Simulation summary

## monoclinic AuAg$_{3}$Cu$_{8}$Sn$_{4}$ [#8], neutral Au$_{Ag}$ (next to 2 Ag, 1 Au, 5 Cu and 4 Sn), 32-atom supercell
r2SCAN results
mean outward NN displacement Δr around the defect: 0.010 angstrom
maximum host-atom displacement: 0.118 angstrom